Calculated properties

## Ga0.875Al0.125N/Ga0.625Al0.375N heterojunction, coherently strained to (0001)-oriented AlN
HSE06 + SOC results
CBO (second layer − the first layer): 0.312 eV
computed band gap Eg of the first layer: 3.58 eV
computed band gap Eg of the second layer: 4.13 eV

## Fm-3m Pd(111) on C2/c CaGa4O7(100)
r²SCAN+rVV10 with HSE06 band edges results
remark: this method failed a lab check: a barrier's change between two metals on one substrate
barrier height ΦBn: 2.03 eV
barrier height ΦBp: 2.45 eV

## Pt (110) (Fm-3m) grown on Mo3Al2C (110) (P4_132)
r²SCAN+rVV10 results
work per unit area to separate the interface into two free surfaces: 5.93 J m-2
shortest interfacial contact distance: 2.37 Å
CPD: 1.24 eV

## Pnma SrZnO2(100) on P63/mmc WSe2(0001), fit 2
r²SCAN+rVV10 results
work per unit area to separate the interface into two free surfaces: 0.345 J m-2
shortest interfacial contact distance: 2.64 Å
dipole-induced potential shift at the interface: 0.170 eV

## tetragonal MnAl2Si (P4_2/mnm, No. 136)
DFT-r2SCAN results
net spin moment: 0.00 Bohr magnetons per atom

## TaN (10-11) (P-62m) grown on LaSn3 (100) (Pm-3m)
r²SCAN+rVV10 results
work per unit area to separate the interface into two free surfaces: 2.10 J m-2
shortest interfacial contact distance: 2.36 Å
CPD: 0.679 eV

## film of Pd (110) (Fm-3m) on LiZnP (110) (F-43m)
r²SCAN+rVV10 with HSE06 band edges results
remark: this method failed a lab check: a barrier's change between two metals on one substrate
barrier height ΦBn: 1.29 eV
barrier height ΦBp: 0.560 eV

## RhTe (10-10) (P6_3/mmc) grown on TaIrTe4 (001) (Pmn2_1)
r²SCAN+rVV10 results
work per unit area to separate the interface into two free surfaces: 0.327 J m-2
shortest interfacial contact distance: 3.32 Å
CPD: 0.219 eV

## film of Ir2P (111) (Fm-3m) on InN (10-10) (P6_3mc)
r²SCAN+rVV10 with HSE06 band edges results
remark: this method failed a lab check: a barrier's change between two metals on one substrate
barrier height ΦBn: -0.513 eV
barrier height ΦBp: 1.20 eV

## bilayer CrO2F2
r²SCAN+rVV10 results
remark: this method failed a lab check: normal stiffness
normal interface stiffness (Knn): 53.9 GPa/nm

## Bi2Al4O9 (100) (Pbam) grown on GeTe (110) (Fm-3m)
r²SCAN+rVV10 results
work per unit area to separate the interface into two free surfaces: 0.741 J m-2
shortest interfacial contact distance: 1.84 Å
dipole-induced potential shift at the interface: -1.37 eV

## Ti (0001) (P6_3/mmc) grown on Ba5Ta4O15 (0001) (P-3m1)
r²SCAN+rVV10 results
shortest interfacial contact distance: 1.96 Å
dipole-induced potential shift at the interface: 2.88 eV

## AlB2 (0001) (P6/mmm) grown on AlP (110) (F-43m)
r²SCAN+rVV10 results
remark: this method failed a lab check: work of separation
work per unit area to separate the interface into two free surfaces: 1.29 J m-2

## Pd2Ge (10-10) (P-62m) grown on HoMg (100) (Pm-3m)
r²SCAN+rVV10 results
work per unit area to separate the interface into two free surfaces: 3.59 J m-2
shortest interfacial contact distance: 2.55 Å
CPD: 1.65 eV

## Pd in Cu at 450 K
DFT-r2SCAN results
grain-boundary segregation free energy ΔG_seg: -0.199 eV
E_seg at the most stable site: -0.374 eV
excess volume per solute atom: 4.03 Å³

## Bi2O2Te (101) (I4/mmm)/TiO2 (110) (P4_2/mnm) interface
r²SCAN+rVV10 with HSE06 band edges results
VBO (film − the substrate): 2.98 eV
CBO (film − the substrate): -0.191 eV